Calculated properties

Compound  Space group  System  Method  Remark  Surface formation energy [J/m^2]
Co₃VZr₂  #194  (10-10) surface, 4.3 Å slab  SevenNet-l3i5 (machine-learned potential)  -  2.16
zeta-C₃V₄  -  (10-11) surface, 5.0 Å slab  DFT-r2SCAN  -  3.56
B₂NP  #26  (110) surface, 12.5 Å slab  PBEsol+D3(BJ)  doubtful: it includes the strain energy of another functional's geometry  1.02
BiLiSr  #129  (100) surface, 4.8 Å slab  PET-OMAD-S (machine-learned potential)  -  0.61
Pd₅Se  #12  (010) surface, 8.7 Å slab  DFT-PBEsol  -  1.25
Pd2Ni2AgIn5  P3m1  (11-20) surface, 4.4 Å film  DFT-HSE06  doubtful: it includes the strain energy of another functional's geometry  0.94
Hf3Cr2N5  I4/mmm  (001) surface, 10.9 Å film  SevenNet-l3i5 (machine-learned potential)  -  1.24
Al₆AsSb₅  #5  (100) surface, 6.4 Å slab  HSE12  doubtful: it includes the strain energy of another functional's geometry  0.69
Mn2Bi3  R-3c  (10-11) surface, 8.5 Å film  DFT-HSE06  doubtful: it includes the strain energy of another functional's geometry  0.40
CaCu₂Si  #194  (10-10) surface, 7.0 Å slab  DFT-PBEsol  -  1.49
Cr₂Pt₈V  #71  (001) surface, 11.5 Å slab  MACE-MPA-0 (machine-learned potential)  -  1.83
USi3  Pm-3m  (311) surface, 12.0 Å film  LDA+SOC  doubtful: it includes the strain energy of another functional's geometry  2.13
Ag2Al  Cm  (010) surface, 4.4 Å film  DFT-HSE06  doubtful: it includes the strain energy of another functional's geometry  1.06
D019 Ti3Sn  P63/mmc  (0001) surface, 9.4 Å film  DFT (LDA)  -  1.80
AgCo₂Ru  #156  (11-20) surface, 7.9 Å slab  DFT-r2SCAN  -  1.74
La₂PdRu  #225  (110) surface, 12.6 Å slab  optB88-vdW  doubtful: it includes the strain energy of another functional's geometry  1.16
AgF₂Na  #166  (100) surface, 13.6 Å slab  DFT-r2SCAN  -  0.26
Mg4La2IrRh  Amm2  (010) surface, 6.2 Å film  r2SCAN+SOC  doubtful: it includes the strain energy of another functional's geometry  1.00
Al₈Ir₂W  #71  (001) surface, 16.5 Å slab  DFT-HSE06  doubtful: it includes the strain energy of another functional's geometry  2.00
In₃Rh₂  #164  (0001) surface, 10.9 Å slab  DFT-r2SCAN  -  1.03
ordered Hg₀.₂₅Zn₀.₇₅Te  #8  (010) surface, 6.5 Å slab  DFT-r2SCAN  -  0.28
Co₃Cu₃Pt  #160  (11-20) surface, 6.4 Å slab  DFT-r2SCAN  -  1.92
GaNi₂Sc₃  #123  (101) surface, 12.0 Å slab  r2SCAN+rVV10  -  1.94
AgIrLa₂  #166  (11-20) surface, 8.4 Å slab  DFT-HSE06  doubtful: it includes the strain energy of another functional's geometry  0.87